Simulation summary

## tetragonal SnBe2SiP4 [I-4, No. 82], Mg_i
the study of a defect (r²SCAN, against HSE06's band edges) results
E_f(defect) at EF = (EV + EC)/2 for the most favorable chemical potentials: 2.94 eV
interstitial E_f at EF = Eg/2 (elemental chemical potential): 1.79 eV

## Ga4SbAs3 [P-43m], interstitial Co
the study of a defect (r²SCAN+rVV10, against HSE06's band edges) results
E_f(defect) at EF = (EV + EC)/2 for the most favorable chemical potentials: 1.86 eV
interstitial E_f at EF = Eg/2 (elemental chemical potential): 1.70 eV

## BaCa2O3 [P-3m1], Li on Ca's site
the study of a defect (r²SCAN, against HSE06's band edges, with one trapped carrier's self-interaction removed) results
E_f(defect) at EF = (EV + EC)/2 for the most favorable chemical potentials: 0.64 eV
defect formation energy E_f (most stable site, EF at mid-gap, growth conditions favoring the defect): 0.64 eV

## AlN, Co_Al
the study of a defect (r²SCAN, against HSE06's band edges) results
E_f(defect) at EF = (EV + EC)/2 for the most favorable chemical potentials: 2.25 eV

## triclinic Sb16Se21S3 [P-1, No. 2], Cu_Sb
the study of a defect (r²SCAN+rVV10, against HSE06's band edges, with one trapped carrier's self-interaction removed) results
E_f(defect) at EF = (EV + EC)/2 for the most favorable chemical potentials: 0.64 eV

## MgZnO2 [P3m1], Ag on Mg's site
the study of a defect (r²SCAN, against HSE06's band edges) results
E_f(defect) at EF = (EV + EC)/2 for the most favorable chemical potentials: 1.84 eV

## Cu4Mo5O17 [P-1], P on Mo's site
the study of a defect (r²SCAN, against HSE06's band edges, with one trapped carrier's self-interaction removed) results
E_f(defect) at EF = (EV + EC)/2 for the most favorable chemical potentials: 1.29 eV

## MgZnTe2 [P-4m2], Sb on Te's site
the study of a defect (r²SCAN+rVV10, against HSE06's band edges) results
E_f(defect) at EF = (EV + EC)/2 for the most favorable chemical potentials: 0.74 eV

## pre-perovskite TiPbO3 [I4/m, No. 87], Lu_Ti
the study of a defect (r²SCAN, against HSE06's band edges, with one trapped carrier's self-interaction removed) results
E_f(defect) at EF = (EV + EC)/2 for the most favorable chemical potentials: 0.73 eV

## zinc-blende CdSe [F-43m], interstitial Na
the study of a defect (r²SCAN, against HSE06's band edges) results
E_f(defect) at EF = (EV + EC)/2 for the most favorable chemical potentials: -0.05 eV
interstitial E_f at EF = Eg/2 (elemental chemical potential): -1.28 eV

## rhombohedral Cd5SeS4 [R3m, No. 160], Li_Cd
the study of a defect (r²SCAN+rVV10, against HSE06's band edges) results
E_f(defect) at EF = (EV + EC)/2 for the most favorable chemical potentials: 0.29 eV

## B3 AlP, Cu_Al
the study of a defect (r²SCAN, against HSE06's band edges, with one trapped carrier's self-interaction removed) results
E_f(defect) at EF = (EV + EC)/2 for the most favorable chemical potentials: 1.64 eV

## Ca2AgTaO6 [P21/m], Mg on Ag's site
the study of a defect (r²SCAN, against HSE06's band edges) results
E_f(defect) at EF = (EV + EC)/2 for the most favorable chemical potentials: 1.25 eV

## orthorhombic InAsS3 [Cmc2_1, No. 36], O_i
the study of a defect (r²SCAN+rVV10, against HSE06's band edges) results
E_f(defect) at EF = (EV + EC)/2 for the most favorable chemical potentials: 1.10 eV
interstitial E_f at EF = Eg/2 (elemental chemical potential): -0.90 eV

## orthorhombic Zn2SiO4 [Pbca, No. 61], Li_i
the study of a defect (r²SCAN, against HSE06's band edges) results
E_f(defect) at EF = (EV + EC)/2 for the most favorable chemical potentials: -0.21 eV
interstitial E_f at EF = Eg/2 (elemental chemical potential): -2.37 eV

## cubic Cd3HgS4 [P-43m, No. 215], Mg_i
the study of a defect (r²SCAN+rVV10, against HSE06's band edges) results
E_f(defect) at EF = (EV + EC)/2 for the most favorable chemical potentials: 1.03 eV
interstitial E_f at EF = Eg/2 (elemental chemical potential): -1.88 eV